Calculated properties

With VASP (HSE06 single points, Freysoldt), we obtain for the defect cluster of two Sc impurities and one adjacent vacancy (CN = 4 vacant site) in HfO2 with Δμ(O) = −2 eV a thermal trap depth of the first electron of 1.68 eV and an E_rel (first electron) of 1.17 eV.